Calculated properties

At the r2SCAN level, Be2ZnN2 [P-3m1, trigonal] shows a theoretical density of 4.83 g/cm^3, an energy relative to the most stable decomposition products of 89 meV/atom and a crystal binding energy relative to isolated atoms of 4.46 eV per atom.

According to r²SCAN+rVV10, Ba2PtH4 [Pmmn] has a theoretical density of 6.07 g/cm^3 and a crystal binding energy relative to isolated atoms of 3.50 eV per atom.

According to r2SCAN, SbB4As3O16 [P-4] has a theoretical density of 3.78 g/cm^3 and an energy relative to the most stable decomposition products of 49 meV/atom.

At the r2SCAN level, Ca7Ag24BeF48 [Cm] shows a theoretical density of 5.08 g/cm^3, an energy relative to the most stable decomposition products of 69 meV/atom and a crystal binding energy relative to isolated atoms of 3.67 eV per atom.

According to r2SCAN, β-HfNI has a theoretical density of 8.25 g/cm^3, an energy relative to the most stable decomposition products of 66 meV/atom and a crystal binding energy relative to isolated atoms of 5.73 eV per atom.

According to r²SCAN+rVV10, SnNb3CsSb2 [P-3m1, trigonal] has a theoretical density of 6.77 g/cm^3, an energy relative to the most stable decomposition products of 35 meV/atom, a crystal binding energy relative to isolated atoms of 4.69 eV per atom and a DOS at EF of 0.19 per eV per atom.

According to r2SCAN, SrCu2O2 [I41/amd] has a theoretical density of 5.61 g/cm^3, an energy relative to the most stable decomposition products of 29 meV/atom and a crystal binding energy relative to isolated atoms of 4.58 eV per atom. As measured, it has a density of 5.51 g/cm³ (single crystal, direct density measurement).

According to r²SCAN+rVV10, NbHgS2 [P6_3/mmc, hexagonal] has a theoretical density of 7.12 g/cm^3, an energy relative to the most stable decomposition products of 21 meV/atom, a crystal binding energy relative to isolated atoms of 4.34 eV per atom and a DOS at EF of 0.53 per eV per atom.

At the r2SCAN level, Gd2FeN3 [Immm] shows a theoretical density of 8.75 g/cm^3, an energy relative to the most stable decomposition products of -69 meV/atom and a crystal binding energy relative to isolated atoms of 5.82 eV per atom.

At the r2SCAN level, ZrSc10Bi12SrO36 [P1, triclinic] shows a theoretical density of 7.33 g/cm^3 and a crystal binding energy relative to isolated atoms of 5.47 eV per atom.

At the r2SCAN level, TiTa11WSi3B14 [Pmmn] shows a theoretical density of 12.37 g/cm^3, an energy relative to the most stable decomposition products of 28 meV/atom, a crystal binding energy relative to isolated atoms of 7.48 eV per atom and a DOS at EF of 0.21 per eV per atom.

According to r2SCAN, CuNa4Cl5 [P3m1, trigonal] has a theoretical density of 2.56 g/cm^3, an energy relative to the most stable decomposition products of 43 meV/atom and a crystal binding energy relative to isolated atoms of 3.23 eV per atom.

According to r2SCAN, BiYO [P4/nmm, tetragonal] has a theoretical density of 8.03 g/cm^3, an energy relative to the most stable decomposition products of 115 meV/atom, a crystal binding energy relative to isolated atoms of 5.42 eV per atom and a DOS at EF of 0.13 per eV per atom.

According to r²SCAN+rVV10, In8SeS5Cl6 [Cm, monoclinic] has a theoretical density of 4.20 g/cm^3, an energy relative to the most stable decomposition products of 22 meV/atom and a crystal binding energy relative to isolated atoms of 3.34 eV per atom.

According to OFR2, PtRhSb2 [P-6m2, hexagonal] has a theoretical density of 11.41 g/cm^3 and a DOS at EF of 0.45 per eV per atom.

According to HSE06, Ba7Cu8HgSi16O48 [C2] has a theoretical density of 4.32 g/cm^3.